PET-MAD-S 1.6 (machine-learned potential) predicts that cubic LuPdCuSn (F-43m, No. 216) (using the ScPdCuSn cell parameters) has a lowest optical phonon at the zone centre (negative if imaginary) of 112.2 cm⁻¹. PBEsol gives monoclinic Ag₂Tl₂S₃Se (C2, No. 5) a volume of 26 Å³/atom. HSE06 gives monoclinic BaSrHf₃Se₈ (Cm, No. 8) a density of 5.924 g/cm³, a mean distance to the nearest neighbour of 2.720 Å, a lattice constant a of 15.24 Å, a lattice constant b of 7.895 Å, a lattice constant c of 6.819 Å and a β of the conventional cell of 108.0 °. PBEsol gives tetragonal V₄GaSn (P4/mmm, No. 123) a bulk modulus of 166 GPa. PET-OMat-S (machine-learned potential) predicts that ScHfSn (P4/nmm) has a formation energy of -0.5 eV/atom. PET-MAD-S 1.6 (machine-learned potential) gives cubic SrAlF₆ (Fm-3m, No. 225) (under biaxial strain of +1.2% in the (001) plane) a lowest optical phonon at the zone centre (negative if imaginary) of -56.66 cm⁻¹. SOGGA predicts that tetragonal CdSiN₂ (I-42d, No. 122) (under biaxial strain of -2.4% in the (001) plane) has an energy relative to the unstrained cell of 9.426 meV/atom and a mean in-plane stress, positive in tension of -5.471 GPa. rigid-ion Morse (force field) predicts that wurtzite ZnO (P6₃mc, No. 186) (-0.5% strain applied along the [1-100] axis) has an energy relative to the unstrained cell of 0.095 meV/atom and a uniaxial stress, positive in tension of -0.517 GPa. PBEsol predicts that CaZrCo2 (P4/mmm) has a density of states within about 0.2 eV of the Fermi level of 0.623 states/eV per atom, a mean Fermi velocity of 2.733 10⁵ m/s, a spin polarisation near the Fermi level of 6.93 % and a largest spin moment on one atom of 0.292 μB. PBEsol predicts that Zn2GeSeS3 (Cm) has a mean electron effective mass of 0.25 m_e. PBEsol predicts that CaY3Pt4Zn2 (C2) (on the lattice of CaY3Pt4Cd2) (remark: without LO-TO splitting) has a highest zone-center phonon frequency of 223 cm-1. PBEsol predicts that rhombohedral Sn₄SeTe₃ (R-3m, No. 166) has a volume of 30 Å³/atom. PBEsol gives B2 CoAl (Pm-3m, No. 221) (+1.2% [110]/[001] shear strain) (remark: without LO-TO splitting) a highest zone-center phonon frequency of 349 cm-1. DD-RSH-CAM predicts that rhombohedral MgHgS₂ (R-3m, No. 166) (+1% (0001) biaxial strain, out-of-plane dimension fixed) has a calculated smallest direct gap of 3.496 eV. rVV10 predicts that GaAl3N3As (Cm) (at 6 GPa) has a density of states within about 0.2 eV of the Fermi level of 0.077 states/eV per atom. r²SCAN gives tetragonal AgInS₂ (+3% [100]/[001] shear strain) an energy relative to the unstrained cell of 1.453 meV/atom and a shear stress of 0.630 GPa.